Computed values

Compound, Space group, Theory, ΔE_f [eV atom⁻¹]
AgMn4O8, #12, r2SCAN+U, -1.6
Np3Te4, #220, r2SCAN+rVV10, -1.3